With r2SCAN, we obtain for Sn on Hf's site next to interstitial Li in monoclinic HfO2 in P21/c (in its lowest form at each charge) (remark: not checked against measurements) a lowest principal elastic dipole moment at charge -1 and EF = Ev (positive sign: defect expands the lattice) of 19.7 eV, an intermediate principal value of the elastic dipole tensor (positive = expansive) for charge state -1, Fermi level at the VBM of 22.7 eV and a P_max(q = -1, EF = E_VBM), largest eigenvalue of the elastic dipole tensor (positive = expansion) of 24.1 eV. With ωB97M-V//ωB97X-D3(BJ), we obtain for the gas-phase ligand exchange MoO2Cl2 + In(CH3)3 → MoO2(CH3)Cl + In(CH3)2Cl (remark: not checked against measurements) a H(products) − H(reactants) at 298 K of -45.8 kJ/mol, a Gibbs free energy of reaction at 100 °C and 1 bar of -45.5 kJ/mol, a Gibbs free energy of reaction at 200 °C and 1 bar of -45.8 kJ/mol, a Gibbs free energy of reaction at 300 °C and 1 bar of -46.2 kJ/mol and a Gibbs free energy of reaction at 400 °C and 1 bar of -46.6 kJ/mol. Calculations on interstitial H in amorphous Sn-Zn oxide (Sn:Zn = 2:1) (mean over 4 sites with 1 Sn around the site) with HSE06 (remark: a learned potential made the glass; not checked against measurements; in r2SCAN it would probably ionise first at most sites; a larger cell would probably lower r2SCAN's barrier at some sites) yield a minimum single-hop migration barrier of H among metal sites, q = -1 of 0.82 eV. With ωB97X-D3(BJ), we obtain for the addition channel of the gas-phase RuOF4 + HBr reaction leading to Ru(OH)BrF4 (remark: spin-contaminated) a separation in the product of the hydrogen and bromine atoms whose bond was cleaved of 2.78 Å, a Mayer bond order between the formerly bonded H and Br atoms in the product of 0.00, a length of the newly formed Ru–Br bond in the product of 2.52 Å, a Mayer's bond order for the new ruthenium-bromine bond in the reaction product of 0.70, a length of the newly formed H–O bond in the product of 0.97 Å and a Mayer's bond order for the new hydrogen-oxygen bond in the reaction product of 0.93. Calculations on a Zn atom (bonded to 4 O; 3.86 Å from the defect) at an O vacancy (charge +2; the missing O was bonded to 4 Zn; nearest metals Zn at 1.9 Å, Zn at 2.0 Å, Zn at 2.1 Å, Zn at 2.9 Å and Zn at 3.3 Å) in amorphous In-Zn oxide (In:Zn = 1:5) with r2SCAN (remark: such values missed their lab check; a learned potential made the glass) yield a ⁶⁷Zn quadrupole coupling constant (C_Q) of 24.1 MHz and an EFG asymmetry parameter η of 0.19. With r2SCAN on HSE06 geometries, we obtain for Tc on Ti's site in rutile TiO2 in P42/mnm (charge 0, spin 3/2, about D2h symmetry, nucleus: O with 2 Ti at 1.95 Å and 1 Tc at 2.00 Å, 2.0 Å from the atom with the most spin, mean of 2 alike) a ¹⁷O quadrupole coupling constant of -2.66 MHz and an integrated spin magnetization in the atom's Voronoi volume of 0.066 electrons. With PBE0-D3(BJ)/SMD//B3LYP-D4, we obtain for the Si-C hydrolysis step in acidic wet etching of low-k OSG (modeled by the Si(OH)3-CH3 cluster) with aqueous H3O⁺ (with 6 extra explicit water molecules and 1 M etchant, via a direct route with no adduct, other than the lowest route identified) (remark: this method missed its lab check; probably too high, as the hydronium must stay beside the bond) a Δ‡G at 25 °C (greatest increase from the reactants or any preceding local minimum) of 172.5 kJ/mol. With LDA on r2SCAN+rVV10 geometries, we obtain for (0001)-oriented wurtzite ZnO between shorted (111)-oriented silver electrodes (single-domain film of 8 cation layers, abrupt interfaces, fcc-Ag coherently strained to the film) (remark: not checked against measurements; sensitive to the k-mesh; a band edge is near the Fermi level in r2SCAN+rVV10, so carriers may spill into the film) an out-of-plane electric field Ez inside the film (negative if antiparallel to P) of -1.6 MV/cm.